monoclinic NiZnBi in No. 11 / DFT-r2SCAN / imaginary part of the interband dielectric function at 0.5 eV 59 / imaginary part of the interband dielectric function at 0.75 eV 54 / imaginary part of the interband dielectric function at 1 eV 47 / imaginary part of the interband dielectric function at 1.25 eV 39 / imaginary part of the interband dielectric function at 1.5 eV 38 / imaginary part of the interband dielectric function at 2 eV 22
Cs2SrPu2O7 in Aem2 / r²SCAN+U / average QTAIM charge of Cs 0.84 e / average QTAIM charge of Sr 1.64 e / average QTAIM charge of Pu 2.58 e / average QTAIM charge of O -1.21 e
monoclinic Ca4Ni2RuC5 in No. 12 / DFT-r2SCAN / average QTAIM charge of Ca 1.45 e / average QTAIM charge of Ni -0.22 e / average QTAIM charge of Ru -0.42 e / average QTAIM charge of C -0.98 e
triclinic GaTeSe2 in No. 1 / r²SCAN+rVV10 shifted to the HSE06 gap / calculated blueshift of the absorption onset from the bandgap 0.13 eV / direct-transition absorption onset at α = 10 × 10⁴ cm⁻¹ 2.45 eV / direct absorption coefficient at 589 nm 6.2 per μm / theoretical maximum power conversion efficiency of a 0.5 μm thick solar cell from direct absorption 29.2 %
orthorhombic CaNi4O6 in No. 63 / r²SCAN+U / fractional change in magnetic moment per fractional change in volume 0.32 / B 169 GPa
orthorhombic La3Mn2Sn7 in No. 65 / DFT-r2SCAN / main component V_zz of the EFG tensor at Mn 0.68 ×10²¹ V/m² / Mn-site field-gradient asymmetry parameter 0.14 / Mn quadrupolar coupling constant C_Q (absolute value) 5.44 MHz / maximum manganese nuclear quadrupole resonance (NQR) frequency 1.63 MHz
monoclinic SrCr5S8 in No. 8 / DFT-r2SCAN / resistivity × MFP, worst axis 375 ×10⁻¹⁶ Ω m² / degree of transport spin polarisation 99 %
monoclinic Mg17Al11Si in No. 8 / DFT-r2SCAN / d_NN(Al–Si) 2.61 Å / smallest aluminum–aluminum separation d_min 2.67 Å / d_NN(Mg–Si) 2.84 Å / d_NN(Mg–Al) 2.86 Å / smallest magnesium–magnesium separation d_min 3.02 Å